According to rev-vdW-DF2, IrO2* on Ir(111) has a shortest iridium-iridium bond from adsorbate to surface of 2.49 angstrom, a d_min(O–Ir), adsorbate O to surface Ir of 2.00 angstrom and a longest Ir-O bond length in the adsorbate of 1.86 angstrom.